DFT results

We ran r2SCAN+rVV10 on orthorhombic Al1 Br5 Li2 (space group Pnnm, orthorhombic) and found that its field gradient Vzz (Al) is 0.78 ×10²¹ V/m², its field gradient's asymmetry (Al) is 0.48, its quadrupole coupling size (Al) is 2.77 MHz and its highest NQR line (Al) is 0.798 MHz.